We ran r²SCAN on tetragonal CoOs<sub>2</sub>Au<sub>2</sub>Al<sub>4</sub> (I4/mmm) and found that its ΔH<sub>f</sub> is -0.45 eV atom⁻¹.

Measurements on NiB (Cmcm) find a formation enthalpy of -46.4 kJ/mol (orthorhombic, 298 K). We ran r²SCAN on CrB-type NiB and found that its ΔH<sub>f</sub> is -0.24 eV atom⁻¹.